When monoclinic ordered Hf<sub>0.8</sub>Zr<sub>0.2</sub>S<sub>0.8</sub>Se<sub>1.2</sub> (Cm) is calculated with PET-OMat-S+D3(BJ) (machine-learned potential), the formation energy is -1.48 eV per atom.

We ran PBEsol on monoclinic Bi2 O7 Si2 (C2/m) and found that its formation energy is -2.18 eV per atom.

When monoclinic Cs1 Rb1 S4 Sn2 Sr1 (Cm) is calculated with PBEsol, the formation energy is -1.13 eV per atom.

We ran r2SCAN on monoclinic Co3 Ir1 Te8 (C2/m) (remark: doubtful: it includes the strain energy of another functional's geometry) and found that its formation energy is -0.19 eV per atom.

When tetragonal Mo1 Ta3 W4 (P4/mmm) is calculated with PET-OMAD-S (machine-learned potential), the formation energy is -0.07 eV per atom.

We ran r2SCAN+rVV10 on orthorhombic Cu2 Mn1 Ti6 V6 (Fmmm) (remark: doubtful: it includes the strain energy of another functional's geometry) and found that its formation energy is -0.04 eV per atom.

We ran SevenNet-l3i5 (machine-learned potential) on NbWGe4 (C2/m) and found that its formation energy is -0.07 eV per atom.

When monoclinic In5 Pt1 (P2<sub>1</sub>/m) is calculated with r2SCAN+SOC (remark: doubtful: it includes the strain energy of another functional's geometry), the formation energy is -0.24 eV per atom.